First-principles data

Within strained cells' levels (r2SCAN, without spin-orbit coupling), MgCd3Sb8 in C222 (temperature: 600, bands: hse06, carriers: holes, doping: 19) is found to have a hole deformation potential of 1.0 eV.
a CsRbCdSnTe4(012) slab in Fdd2 was studied in r2SCAN+rVV10, where its E_surf equals 0.2 J m-2.
Within Boltzmann equation in PET-MAD, on a structure that the potential relaxed and DFT didn't, trirutile-type Bi2MgO6 (temperature: 300, grain: 50) is found to have a mean phonon thermal conductivity κ_ph at 300 K and 50 nm grain size from the Boltzmann transport equation with a machine-learned interatomic potential of 5.80 W/(m·K).
Y2AgSi3 in P-6m2 (spin-orbit: if heavy) was studied in isotropic Eliashberg theory in r2SCAN, where its superconducting transition temperature from isotropic Eliashberg theory equals 2.0 K.